crystal	symmetry	functional	computed band gap E_g [eV]
monoclinic Li₂O₁₆S₅	C2/c, monoclinic	r2SCAN	5.57
HgB2F6	C2/c	HSE06	3.74
CuC10N2H6I4Cl2	P-1	HSE06	2.70
orthorhombic ordered CuSe₀.₂₅S₀.₇₅	Pmn2₁, orthorhombic	HSE06	0.00
PbCr3(BO3)4	R32	HSE06	0.55
trigonal Li₆N₆Ti₂U	P-31m, trigonal	HSE06	0.91
GaUI6	C2/m	HSE06	0.08
monoclinic As₂Ba	P2₁/c, monoclinic	HSE06	0.92
Na2NpF6	C2	r2SCAN	1.65
C3H10Cl2N2O4	P-1	HSE06	7.55
rhombohedral gallium diiodide	R3c, rhombohedral	HSE06	2.93
triclinic Ag₂AlS₄Sb	P1, triclinic	HSE06	1.84